Task: estimate the r2SCAN + spin-orbit coupling result for electron transport in In₂SiTe (space group No. 122) (remark: The undoped crystal's own electrons and holes change the coefficient by 10 μV/K or more up to 10¹⁸ per cm³ at 900 K, and the second set's often at heavier doping and lower temperature too. Those values hang on the gap, and on giving electrons and holes the same relaxation time. r2SCAN usually makes a gap too narrow. HSE06 gives these bands a gap of 0.98 eV).
Answer: Seebeck coefficient at 300 K (doping 1e+18 per cm³) -158 μV/K, Seebeck coefficient at 300 K (doping 1e+19 per cm³) -59 μV/K and Seebeck coefficient at 300 K (doping 1e+20 per cm³) -86 μV/K

Task: estimate the r²SCAN result for BiTiSbO₆ (space group No. 149) (at 600 K).
Answer: isochoric heat capacity 2.94 MJ/(m³ K)